{"formula": "Ti(NH)F4* fragmentation step giving TiF4* + NH* on a TiN(100) slab with an N/Ti mixed termination", "xc": "optB88-vdW//rev-vdW-DF2", "remark": "this method puts whole depositions too far uphill", "ΔE_rxn (species adsorbed separately) [eV]": 0.79}
{"formula": "RuAl (ruthenium aluminide)", "sg": "Pm-3m, cubic", "case": "randomly located oxygen interstitial defects (O_i), 2.8 defects per 100 lattice sites", "xc": "DFT (PBEsol)", "shortest O–O distance [Å]": 2.73, "smallest separation between any oxygen atom and its nearest aluminum neighbour [Å]": 1.79, "smallest separation between any oxygen atom and its nearest ruthenium neighbour [Å]": 2.12, "shortest Al–Al distance [Å]": 2.50, "smallest separation between any aluminum atom and its nearest ruthenium neighbour [Å]": 2.43, "shortest Ru–Ru distance [Å]": 2.70}
{"formula": "gaseous Nb(NH2)4", "case": "name: tetraamidoniobium", "xc": "ωB97M-V//ωB97X-D3(BJ)", "remark": "a ground state's spin is unsure; the ion is at best metastable", "Nb 4d character of the added electron's orbital in the geometry-optimised anion [%]": 60, "Nb 5s character of the added electron's orbital in the geometry-optimised anion [%]": 20, "N 2p character of the added electron's orbital in the geometry-optimised anion [%]": 16, "RMS radius of the excess-electron orbital in the relaxed anion [Å]": 1.8}
{"formula": "process e⁻ + AlCl2(NH2) → AlCl2 + NH2⁻ (dissociative attachment, gas phase)", "xc": "B2GP-PLYP-D3(BJ)//ωB97X-D3(BJ)", "remark": "not checked against measurements", "thermodynamic energy threshold E_thr at 0 K [eV]": 3.89}
{"formula": "a-HfO2 with a surface OH coverage of 6.7 per nm²", "case": "reaction O-H* + Hf(MeCp)2Me(OMe) → O-Hf(MeCp)2Me* + MeOH (Hf(MeCp)2Me(OMe) = methoxo(methyl)bis(methylcyclopentadienyl)hafnium), lateral cell area 1.19 nm², under 10 Pa of gas", "xc": "transition-state theory on HSE06-D3(BJ)//r²SCAN+rVV10", "remark": "r2SCAN+rVV10 missed its lab check on sticking probabilities; a lower path may exist; one patch of a glass that a learned potential made", "Arrhenius activation energy at 250 °C, relative to the adsorbed state [eV]": 1.03, "base-10 logarithm of the unimolecular rate constant from the adsorbed state in s⁻¹ at 250 °C": 1.5, "log kb (base 10, backward reaction, s⁻¹) at 250 °C": 9.9, "log10 γ (γ = reaction probability per collision) at 250 °C": -1.0}
{"formula": "a free-standing (0001) film of 8 cation layers cut from α (corundum, R-3c) Al2O3", "case": "indexed on a 4.8 × 4.8 × 13.0 Å cell, with 3 H2O taken up on each face per 20 Å² cell", "xc": "r²SCAN on r²SCAN+rVV10 geometries", "remark": "not checked against measurements; sensitive to the arrangement of H", "absolute electrostatic potential energy difference between the vacuum regions on either side of the slab [eV]": 0.01}
{"formula": "two-atom system of uncharged B and Na in free space", "case": "lowest electronic state found, classical scattering, repulsive part of the potential, vs. center-of-mass energy", "xc": "scalar-relativistic ωB97M-V", "remark": "not checked against measurements", "diffusion cross section at 100 eV [Å²]": 1.43, "diffusion cross section at 300 eV [Å²]": 0.721, "diffusion cross section at 1000 eV [Å²]": 0.273, "diffusion cross section at 3000 eV [Å²]": 0.0877}
{"formula": "CH3CH(CH3)NCHCH3* on Al-terminated θ-CuAl2(001)", "xc": "rev-vdW-DF2", "remark": "this method missed its lab check", "adsorption energy E_ads (negative = bound) [eV]": -2.15, "ΔE_form with CH4, NH3 and H2 gases as the energy reference [eV]": 2.37}
{"formula": "Y-Mg-Zn compound YMgZn", "sg": "P-62m, hexagonal", "case": "at the r2SCAN equilibrium geometry", "xc": "HSE06 + Boltzmann transport with a constant mean free path", "remark": "the same calculation in r2SCAN missed its lab check; so anisotropic that a polycrystal's value can lie far from the mean", "single-band carrier concentration at 295 K from the absolute value of the mean RH [×10²² cm⁻³]": 1.69, "Hall mobility μH at 295 K per nanometer of mean free path [cm²/(V s)]": 2.24}
{"formula": "a 3-atom Ti cluster on graphene", "case": "lowest heaped or upright form", "xc": "r²SCAN+rVV10", "min. d(Ti–Ti), intracluster [Å]": 2.44, "shortest interatomic distance to C in the surface [Å]": 2.30, "net Bader charge of the cluster [e]": 1.50, "net spin magnetisation of the cluster by Hirshfeld partitioning [μ_B]": 4.6, "adhesion energy of the cluster to the support, without cluster relaxation energy (positive = attractive) [eV]": 3.44}
{"formula": "cubic yttrium oxide", "sg": "Ia-3, cubic", "case": "hydrogen–vacancy complex (H_{i}–V_{Y}), charge -2, on the Y site with 6 O at 2.25 to 2.33 Å, atom: O with 3 Y at 2.13 to 2.22 Å, 2.6 Å from the defect", "xc": "r²SCAN ΔSCF", "remark": "such values missed their lab check", "EB(O 1s) − EB(O 1s, perfect crystal) [eV]": -1.27, "initial-state contribution to the O 1s core-level shift relative to the perfect crystal [eV]": -1.28, "final-state relaxation contribution to the O 1s BE shift from the perfect-lattice value [eV]": 0.01}
{"formula": "amorphous InGaZnO4 quenched at 270 K/ps", "case": "O atom (bonded to 3 Ga; to 1 In and 3 Ga without the defect; 2.44 Å from the defect) at an O vacancy (charge +2; the missing O was bonded to 1 In and 2 Ga; nearest metals Ga at 2.1 Å, In at 2.2 Å, Ga at 2.4 Å, Zn at 3.0 Å and Ga at 3.0 Å)", "xc": "HSE06 on r²SCAN geometries", "remark": "such values missed their lab check; a learned potential made the glass; includes a lasting rearrangement of the glass", "electric quadrupole coupling constant C_Q of the O-17 nucleus [MHz]": 3.85}